First-principles data

formula & space group & case & method & remark & result \\
\hline
GaIn7Te8 & C2 & neutral V_{In} center (site 4 of 5), 32-atom cell & DFT-HSE06 & - & calculated widest gap near the Fermi level 0.228 eV; calculated gap between filled and empty levels 0.000 eV \\
Ni2Co6Fe & - & slab cut parallel to the (001) plane, about 10 Å thick (on the ordered crystal's own axes) & MS-PBEl & - & density of states within about 0.2 eV of the Fermi level 0.730 states/eV per atom; spin polarisation near the Fermi level -58.30 %; largest spin moment on one atom 2.638 μB \\
TiMgLi2O4 & I-4m2 & neutral Ti_{Mg} center, 40-atom cell, from the pure elements & DFT (LDA) & doubtful: it includes the strain energy of another functional's geometry & formation energy -0.8 eV \\
Au2CuIn & I4/mmm & (100) surface, 4.2 Å film & DFT (LDA) & - & work function 4.5 eV \\
Sc5Si6 & P2/m & - & DFT-r2SCAN & - & density of states within about 0.4 eV of the Fermi level 0.413 states/eV per atom \\
Al2IrCr (110) surface & Fm-3m & 6.4 Å film & DFT-HSE06 & doubtful: it includes the strain energy of another functional's geometry & surface energy 1.8 J/m² \\
LaPdNiGe2 & P4/nmm & (100) surface, 6.3 Å film & SevenNet-l3i5 (machine-learned potential) & - & surface energy 0.9 J/m² \\
Pt2Nb3Ti4 & P-3m1 & neutral H_{i} center, 36-atom cell, from the pure elements & DFT-r2SCAN & - & formation energy -0.3 eV \\